When a (1 0 0) slab of Cs2AuBr7 [I4/mmm, no. 139] (8.0 Å slab) is calculated with PBEsol, the surface energy is 0.09 J m⁻².
We ran PET-MAD-S 1.6 (machine-learned potential) on the (11-20) surface of CsSrSbBr6 [P312] (3.8 Å film) and found that its surface energy is 0.19 J m⁻².
We ran HSE06 on a (1 1 0) slab of MoIr3Al2 [P4/mmm, no. 123] (10.2 Å slab) (remark: doubtful: it includes the strain energy of another functional's geometry) and found that its surface energy is 2.81 J m⁻².
When the (001) surface of PtNiZn3 [C2/c] (8.6 Å film) is calculated with vdW-DF-cx (remark: doubtful: it includes the strain energy of another functional's geometry), the surface energy is 1.92 J m⁻².
When the (11-20) surface of HfTaNb2C4 [R3m] (6.3 Å film) is calculated with r2SCAN, the surface energy is 3.44 J m⁻².
Experimentally, Pd (fcc, Fm-3m) has a mean surface energy of 2.1 J/m². When a (1 1 1) slab of fcc palladium (17.9 Å slab) is calculated with optB88-vdW, the surface energy is 1.65 J m⁻².
When a (1 1 0) slab of Ti2MoPd [Fm-3m, no. 225] (8.8 Å slab) is calculated with HSE12s (remark: doubtful: it includes the strain energy of another functional's geometry), the surface energy is 2.43 J m⁻².
We ran HSE06 on the (110) surface of Ti3GaO [Cmcm] (5.9 Å film) (remark: doubtful: it includes the strain energy of another functional's geometry) and found that its surface energy is 2.06 J m⁻².
When a (1 1 0) slab of V2CoPd [P4/mmm, no. 123] (3.7 Å slab) is calculated with SevenNet-l3i5 (machine-learned potential), the surface energy is 2.14 J m⁻².
When the (110) surface of Sr4Mg3Al [P4/mmm] (5.7 Å film) is calculated with SevenNet-0 (machine-learned potential), the surface energy is 0.20 J m⁻².
When a (0 0 1) slab of NaO3Cl [P213, no. 198] (9.9 Å slab) is calculated with MACE-MPA-0 (machine-learned potential), the surface energy is 0.22 J m⁻².
We ran PBEsol on a (11-20) slab of BaIr [P63/mmc, no. 194] (5.3 Å slab) and found that its surface energy is 0.57 J m⁻².
When a (11-20) slab of Pt2AuCu [P63/mmc, no. 194] (5.5 Å slab) is calculated with PET-MAD-S 1.6 (machine-learned potential), the surface energy is 1.87 J m⁻².
We ran HSE06 on the (11-20) surface of Ti3CoS6 [R-3] (11.5 Å film) (remark: doubtful: it includes the strain energy of another functional's geometry) and found that its surface energy is 0.57 J m⁻².
When a (11-20) slab of PtNiF2 [R-3m, no. 166] (4.2 Å slab) is calculated with PET-OMat-S (machine-learned potential), the surface energy is 0.93 J m⁻².
We ran SG4 on a (10-10) slab of ruthenium monoboride [P63/mmc, no. 194] (12.3 Å slab) (remark: doubtful: it includes the strain energy of another functional's geometry) and found that its surface energy is 2.51 J m⁻².
We ran PET-OMat-S (machine-learned potential) on the (110) surface of Sr2AuSb [Fm-3m] (13.7 Å film) and found that its surface energy is 0.48 J m⁻².
When the (110) surface of Rh4NiIn5 [P4/mmm] (6.6 Å film) is calculated with PBEsol, the surface energy is 1.31 J m⁻².
We ran HSE06 on a (1 0 0) slab of Ir5Pt [Cmmm, no. 65] (3.8 Å slab) (remark: doubtful: it includes the strain energy of another functional's geometry) and found that its surface energy is 3.04 J m⁻².
When the (100) surface of FeIr2Rh [I-4m2] (7.5 Å film) is calculated with optB88-vdW (remark: doubtful: it includes the strain energy of another functional's geometry), the surface energy is 2.96 J m⁻².
When a (0 1 0) slab of NiGeP3 [Cc, no. 9] (15.8 Å slab) is calculated with PET-OMat-S (machine-learned potential), the surface energy is 0.73 J m⁻².
When the (11-20) surface of Ga3AlPAs3 [P3m1] (4.0 Å film) is calculated with PET-OMAD-S (machine-learned potential), the surface energy is 0.60 J m⁻².
When a (1 1 0) slab of strontium orthostannate [Cmce, no. 64] (10.4 Å slab) is calculated with MACE-MPA-0 (machine-learned potential), the surface energy is 1.14 J m⁻².
We ran r2SCAN on a (11-20) slab of ScPdSi [P-6m2, no. 187] (4.2 Å slab) and found that its surface energy is 1.73 J m⁻².